DFT results

crystal & space group & theory & result & measured \\
\hline
Cu$_{64}$O & Amm2 & DFT-r2SCAN & crystallographic density D$_{x}$ 9.09 g/cm³; E$_{hull}$ (compound itself excluded from the hull) 31 meV per atom; cohesive energy of the solid 3.87 eV per atom; electronic density of states at the Fermi level N(E$_{F}$) 0.27 per eV per atom & - \\
AlBO3 & Cc & DFT-r2SCAN & crystallographic density D$_{x}$ 2.84 g/cm³; E$_{hull}$ (compound itself excluded from the hull) 118 meV per atom; cohesive energy of the solid 6.48 eV per atom & - \\
HgZnTe$_{2}$ & I$\bar{4}$2d & DFT-r2SCAN & crystallographic density D$_{x}$ 6.81 g/cm³; E$_{hull}$ (compound itself excluded from the hull) 5 meV per atom; cohesive energy of the solid 2.00 eV per atom & - \\
MnV$_{4}$S$_{8}$ & F$\bar{4}$3m & DFT-r2SCAN & crystallographic density D$_{x}$ 3.60 g/cm³; E$_{hull}$ (compound itself excluded from the hull) -11 meV per atom; cohesive energy of the solid 4.65 eV per atom & - \\
antifluorite Li$_{2}$O & - & DFT-r2SCAN & crystallographic density D$_{x}$ 2.08 g/cm³; E$_{hull}$ (compound itself excluded from the hull) -734 meV per atom; cohesive energy of the solid 3.98 eV per atom & density 2013 kg/m³ (298 K), cohesive energy 275.99 kcal/mol (single crystal, 0 K) \\
LaYSb2Se6 & P21/c & DFT-r2SCAN & crystallographic density D$_{x}$ 5.62 g/cm³; E$_{hull}$ (compound itself excluded from the hull) 52 meV per atom; cohesive energy of the solid 4.06 eV per atom & - \\
TlLa6Te8 & Fm-3m & r²SCAN+rVV10 & crystallographic density D$_{x}$ 6.35 g/cm³; E$_{hull}$ (compound itself excluded from the hull) 78 meV per atom; cohesive energy of the solid 4.86 eV per atom; electronic density of states at the Fermi level N(E$_{F}$) 0.33 per eV per atom & - \\
AlSb & Pm$\bar{3}$n & r²SCAN+rVV10 & crystallographic density D$_{x}$ 3.39 g/cm³; E$_{hull}$ (compound itself excluded from the hull) 225 meV per atom; cohesive energy of the solid 3.28 eV per atom & AlSb (F-43m): density 4.26 g/cm³ (300 K), cohesive energy 3.52 eV per atom \\
ZrN & P6$_{3}$/mmc & DFT-r2SCAN & crystallographic density D$_{x}$ 7.23 g/cm³; E$_{hull}$ (compound itself excluded from the hull) -77 meV per atom; cohesive energy of the solid 7.18 eV per atom; electronic density of states at the Fermi level N(E$_{F}$) 0.10 per eV per atom & ZrN (cubic, Fm-3m): density 7.32 g/cm³ (293 K), cohesive energy 7.51 eV per atom (atomization energy from thermochemical data at 298 K) \\
MgSc$_{5}$O$_{8}$ & F$\bar{4}$3m & DFT-r2SCAN & crystallographic density D$_{x}$ 3.68 g/cm³; E$_{hull}$ (compound itself excluded from the hull) 92 meV per atom; cohesive energy of the solid 6.75 eV per atom; electronic density of states at the Fermi level N(E$_{F}$) 0.20 per eV per atom & - \\
Ni$_{3}$PdSi$_{4}$ & P2$_{1}$/m & DFT-r2SCAN & crystallographic density D$_{x}$ 6.48 g/cm³; E$_{hull}$ (compound itself excluded from the hull) 32 meV per atom; cohesive energy of the solid 5.05 eV per atom; electronic density of states at the Fermi level N(E$_{F}$) 0.27 per eV per atom & - \\
CsTiO(NO$_{3}$)$_{3}$ & P2$_{1}$ & DFT-r2SCAN & crystallographic density D$_{x}$ 2.61 g/cm³; E$_{hull}$ (compound itself excluded from the hull) 0 meV per atom; cohesive energy of the solid 4.33 eV per atom & - \\
Ag$_{2}$SiO$_{3}$ & Pca2$_{1}$ & r²SCAN+rVV10 & crystallographic density D$_{x}$ 6.11 g/cm³; E$_{hull}$ (compound itself excluded from the hull) 34 meV per atom; cohesive energy of the solid 4.86 eV per atom & Ag2SiO3 (orthorhombic, P212121): density 6070 kg/m³ \\
Li$_{2}$PbSiTe$_{4}$ & I$\bar{4}$2m & r²SCAN+rVV10 & crystallographic density D$_{x}$ 5.45 g/cm³; E$_{hull}$ (compound itself excluded from the hull) 33 meV per atom; cohesive energy of the solid 3.22 eV per atom & - \\
HgGeTe & P3m1 & r²SCAN+rVV10 & crystallographic density D$_{x}$ 8.21 g/cm³; E$_{hull}$ (compound itself excluded from the hull) 131 meV per atom; cohesive energy of the solid 2.41 eV per atom; electronic density of states at the Fermi level N(E$_{F}$) 0.21 per eV per atom & - \\
Fe2Ir3Sn & Cmmm & DFT-r2SCAN & crystallographic density D$_{x}$ 15.31 g/cm³; E$_{hull}$ (compound itself excluded from the hull) 87 meV per atom; cohesive energy of the solid 5.79 eV per atom; electronic density of states at the Fermi level N(E$_{F}$) 0.42 per eV per atom & - \\